Calculations on Zn3Hg2MgTe6 (space group P3m1) (-2.4% uniaxial strain along [0001]) with r2SCAN meta-GGA yield an elastic strain energy of 4.081 meV/atom and a uniaxial stress (tension positive) of -1.711 GPa.
With OFR2, we obtain for ZrAl2O5 (space group Cmcm) (-0.5% biaxial strain in the (001) plane) an elastic strain energy of 0.370 meV/atom and an average in-plane normal stress (+ tensile, − compressive) of -1.534 GPa.
With DFT (PBEsol), we obtain for HfCu2MgTe4 (space group I-42m) (-2% biaxial strain in the (001) plane) an elastic strain energy of 3.653 meV/atom and an average in-plane normal stress (+ tensile, − compressive) of -1.014 GPa.
Calculations on Ga3NP2 (space group I-4m2) (-1% uniaxial strain along [001]) with r2SCAN meta-GGA yield an elastic strain energy of 0.609 meV/atom and a uniaxial stress (tension positive) of -1.122 GPa.
With r2SCAN+D3(BJ), we obtain for LaH2I (space group R-3m) (+3% shear strain between [11-20] and [1-100]) an elastic strain energy of 2.176 meV/atom and a τ_shear of 1.119 GPa.
With PET-OMat-S+D3(BJ) (machine-learned potential), we obtain for HfZrNiS4 (space group Cm) (+1% biaxial strain in the (001) plane) an elastic strain energy of 2.060 meV/atom and an average in-plane normal stress (+ tensile, − compressive) of 1.737 GPa.
With r2SCAN+rVV10, we obtain for NbLaBa2O6 (space group I4/m) (+0.8% uniaxial strain along [100]) an elastic strain energy of 0.411 meV/atom and a uniaxial stress (tension positive) of 1.029 GPa.
Calculations on BiInO4 (space group P2/c) (+3% biaxial strain in the (001) plane) with SOGGA11 yield an elastic strain energy of 12.01 meV/atom and an average in-plane normal stress (+ tensile, − compressive) of 4.891 GPa.
With HSE06 hybrid DFT, we obtain for GaIn2Te2Se (space group P-3m1) (-1.5% biaxial strain in the (11-20) plane) an elastic strain energy of 0.901 meV/atom and an average in-plane normal stress (+ tensile, − compressive) of -0.445 GPa.
With PBEsol+D3(BJ), we obtain for antifluorite Li2Te (-0.5% biaxial strain in the (001) plane) an elastic strain energy of 0.196 meV/atom and an average in-plane normal stress (+ tensile, − compressive) of -0.285 GPa.
With DFT (PBEsol), we obtain for ordered Sc0.5In0.25Ga0.25N (space group P2/m) (+1.6% biaxial strain in the (001) plane) an elastic strain energy of 7.498 meV/atom and an average in-plane normal stress (+ tensile, − compressive) of 6.937 GPa.
Calculations on scheelite-type MoCaO4 (+1% biaxial strain in the (110) plane, other dimensions held) with MACE-MPA-0 (machine-learned potential) yield an elastic strain energy of 1.347 meV/atom and an average in-plane normal stress (+ tensile, − compressive) of 1.526 GPa.
Calculations on RbKAuAs (space group P21/m) (-2.25% biaxial strain in the (010) plane) with DFT (PBEsol) yield an elastic strain energy of 4.532 meV/atom and an average in-plane normal stress (+ tensile, − compressive) of -1.086 GPa.
With rVV10, we obtain for GeAsSe (space group Pnna) (+3% biaxial strain in the (001) plane) an elastic strain energy of 10.59 meV/atom and an average in-plane normal stress (+ tensile, − compressive) of 2.022 GPa.
With PBEsol+D3, we obtain for ordered In0.5Ga0.5S0.5Te0.5 (space group P-3m1) (-0.5% biaxial strain in the (0001) plane) an elastic strain energy of 0.457 meV/atom and an average in-plane normal stress (+ tensile, − compressive) of -0.423 GPa.
Calculations on ordered Mg0.75Zn0.25O (space group R-3m) (-1.5% uniaxial strain along [0001], other dimensions held) with PET-OMat-S (machine-learned potential) yield an elastic strain energy of 2.231 meV/atom and a uniaxial stress (tension positive) of -4.898 GPa.
With PET-OMat-S (machine-learned potential), we obtain for Mg4ZnS3Se2 (space group R3m) (+0.5% biaxial strain in the (0001) plane) an elastic strain energy of 0.357 meV/atom and an average in-plane normal stress (+ tensile, − compressive) of 0.480 GPa.
Calculations on half-Heusler TiPtGe (space group F-43m) (+3% biaxial strain in the (110) plane) with mBEEF yield an elastic strain energy of 27.55 meV/atom and an average in-plane normal stress (+ tensile, − compressive) of 8.076 GPa.
With r2SCAN meta-GGA, we obtain for BaCu2HfS4 (space group I222) (+2.4% uniaxial strain along [100], other dimensions held) an elastic strain energy of 3.551 meV/atom and a uniaxial stress (tension positive) of 1.940 GPa.
Calculations on WCaO4 (space group I4_1/a) (+2.25% shear strain between [110] and [001]) with PET-MAD-S 1.6 (machine-learned potential) yield an elastic strain energy of 0.683 meV/atom and a τ_shear of 0.754 GPa.
With DFT (PBEsol), we obtain for Al6As5Sb (space group P3m1) (+3% biaxial strain in the (0001) plane, other dimensions held) an elastic strain energy of 20.70 meV/atom and an average in-plane normal stress (+ tensile, − compressive) of 4.375 GPa.
With rev-vdW-DF2, we obtain for PtCs2Cl2Br2 (space group Pmm2) (-2% biaxial strain in the (001) plane) an elastic strain energy of 2.593 meV/atom and an average in-plane normal stress (+ tensile, − compressive) of -0.548 GPa.
With DFT (PBEsol), we obtain for HfIn2MgO6 (space group R3) (-3% uniaxial strain along [11-20]) an elastic strain energy of 6.461 meV/atom and a uniaxial stress (tension positive) of -5.527 GPa.
Calculations on In2Zn2CdO6 (space group R3m) (+3% biaxial strain in the (11-20) plane, other dimensions held) with SevenNet-0 (machine-learned potential) yield an elastic strain energy of 19.70 meV/atom and an average in-plane normal stress (+ tensile, − compressive) of 6.987 GPa.